Calculated properties

Within r²SCAN+U, Cr$_{2}$MnO$_{8}$Sb [No. 44] is found to have a magnetic moment of 0.00 Bohr magnetons per atom.